DFT results

Formula & Space group & Case & Theory & Remark & Result \\
\hline
hafnon (hafnium silicate) & - & B_Si-Ti_Hf complex, charge 0, spin 1/2, about Cs symmetry, nucleus: Ti with 8 O at 1.98 to 2.28 Å, part of the defect, 2.03 Å from the atom with the most spin & DD-PBE0 on HSE06 geometries & transition-metal guests' couplings missed their lab check; a lower, rearranged state exists; much of the isotropic part may be the PAW potential's error; the orbital term is left out, and may be large & A_iso(⁴⁷Ti) 3.55 MHz \\
anatase (titanium dioxide) & - & vanadium dopant on a Ti site, charge 0, spin 1/2, about Cs symmetry, nucleus: Ti with 6 O at 1.90 to 1.99 Å, 3.77 Å from the atom with the most spin, mean of 2 alike & DFT-HSE06 & hardly checked against measurements for such a metal & A_iso(⁴⁷Ti) -0.66 MHz; axial component of the ⁴⁷Ti hyperfine tensor, (A∥ − a_iso)/2 -0.24 MHz \\
tetragonal strontium titanate & I4/mcm, No. 140 & vanadium dopant on a Ti site, charge -1, spin 1, about C1 symmetry, nucleus: Ti with 6 O at 1.84 to 2.04 Å, 3.85 Å from the atom with the most spin & PBEsol on HSE06 geometries & hardly checked against measurements for such a metal; some of the distortion may be the host's own & A_iso(⁴⁷Ti) 2.12 MHz; axial component of the ⁴⁷Ti hyperfine tensor, (A∥ − a_iso)/2 -0.29 MHz \\
HfZrO4 (HZO) & Pc, No. 7 & C_O-Ti_Hf complex, polar orthorhombic phase, Hf and Zr in alternate (001) planes, charge -1, spin 1/2, on the O site with 2 Hf and 1 Zr at a mean 2.11 Å, about C1 symmetry, nucleus: Ti with 1 C at 1.90 Å and 6 O at 2.06 to 2.42 Å, part of the defect, 1.9 Å from the atom with the most spin & r2SCAN on HSE06 geometries & transition-metal guests' couplings missed their lab check; this charge is never the stable one; much of the isotropic part may be the PAW potential's error; the orbital term is left out, and may be large; in a test radical the isotropic part was over 25% off the all-electron value & A_iso(⁴⁷Ti) -0.39 MHz \\
HfO2 & Pca21 & Ti on Hf's site next to interstitial H, charge -2, spin 1/2, about C1 symmetry, nucleus: Ti with 7 O at 2.08 to 2.47 Å, part of the defect and with the most spin & r2SCAN on HSE06 geometries & transition-metal guests' couplings missed their lab check; much of the isotropic part may be the PAW potential's error; the electron may be partly the host's own; the orbital term is left out, and may be large; in a test radical the isotropic part was over 25% off the all-electron value & A_iso(⁴⁷Ti) 26.4 MHz \\